DFT results

Q: What does the study of doping limits (r²SCAN, against HSE06's band edges) give for wurtzite zinc(II) selenide?
A: The n-type doping limit below the conduction band minimum is -0.09 eV and the p-type pinning energy relative to the VBM is -0.61 eV.

Q: What does the study of doping limits (r²SCAN+rVV10, against HSE06's band edges) give for InCuSiTe₄ in I4̄?
A: The n-type doping limit below the conduction band minimum is 0.94 eV, the p-type pinning energy relative to the VBM is 0.26 eV and the doping limit (lesser of n-type and p-type) is 0.26 eV.

Task: estimate the the study of doping limits (r²SCAN, against HSE06's band edges) result for AgB₃O₅ in Pna2₁.
Answer: n-type doping limit below the conduction band minimum 1.32 eV

Q: What does the study of doping limits (r²SCAN, against HSE06's band edges) give for Zn₇BaO₈ in P3m1?
A: The n-type doping limit below the conduction band minimum is -0.85 eV and the p-type pinning energy relative to the VBM is 1.33 eV.

Task: estimate the the study of doping limits (r²SCAN+rVV10, against HSE06's band edges) result for Cd₄SiS₆ in Cc.
Answer: n-type doping limit below the conduction band minimum -0.31 eV, p-type pinning energy relative to the VBM 0.67 eV and larger of the doping-limit offsets EC − E_lim(n) and E_lim(p) − EV 0.67 eV

Task: estimate the the study of doping limits (r²SCAN+rVV10, against HSE06's band edges) result for CdBi₄Te₇ in P3̄m1.
Answer: n-type doping limit below the conduction band minimum 0.217 eV and p-type pinning energy relative to the VBM 0.36 eV

Task: estimate the the study of doping limits (r²SCAN+rVV10, against HSE06's band edges) result for Ba₃P₄ in Fdd2.
Answer: n-type doping limit below the conduction band minimum -0.56 eV, p-type pinning energy relative to the VBM -0.28 eV and larger of the doping-limit offsets EC − E_lim(n) and E_lim(p) − EV -0.28 eV

Q: What does the study of doping limits (r²SCAN, against HSE06's band edges) give for Cu2Ga2SeS3 in C2?
A: The n-type doping limit below the conduction band minimum is 0.632 eV and the p-type pinning energy relative to the VBM is -0.27 eV.

Q: What does the study of doping limits (r²SCAN, against HSE06's band edges) give for pyrochlore lead pyrotantalate in Fd3̄m?
A: The n-type doping limit below the conduction band minimum is 1.20 eV and the p-type pinning energy relative to the VBM is 2.31 eV.

Task: estimate the the study of doping limits (r²SCAN+rVV10, against HSE06's band edges) result for SnHgCuAgTe₄ in I4̄.
Answer: n-type doping limit below the conduction band minimum -0.08 eV, p-type pinning energy relative to the VBM 0.02 eV and doping limit (lesser of n-type and p-type) -0.08 eV

Q: What does the study of doping limits (r²SCAN+rVV10, against HSE06's band edges) give for orthorhombic barium fluoride in Pnma?
A: The n-type doping limit below the conduction band minimum is 0.52 eV and the p-type pinning energy relative to the VBM is 0.13 eV.

Q: What does the study of doping limits (r²SCAN, against HSE06's band edges) give for olivine-type Mg₂SiSe₄?
A: The n-type doping limit below the conduction band minimum is 0.85 eV and the p-type pinning energy relative to the VBM is -0.07 eV.

Q: What does the study of doping limits (r²SCAN, against HSE06's band edges) give for CuTlPS₃ in P2₁/c?
A: The n-type doping limit below the conduction band minimum is 1.51 eV.

Task: estimate the the study of doping limits (r²SCAN+rVV10, against HSE06's band edges) result for ZnCsI₃ in Cmc2₁.
Answer: n-type doping limit below the conduction band minimum 1.40 eV

Task: estimate the the study of doping limits (r²SCAN+rVV10, against HSE06's band edges) result for C4N4Te in P212121.
Answer: n-type doping limit below the conduction band minimum -0.35 eV

Q: What does the study of doping limits (r²SCAN, against HSE06's band edges) give for chalcopyrite CuBSe₂?
A: The n-type doping limit below the conduction band minimum is 1.86 eV, the p-type pinning energy relative to the VBM is -1.03 eV and the larger of the doping-limit offsets EC − E_lim(n) and E_lim(p) − EV is 1.86 eV.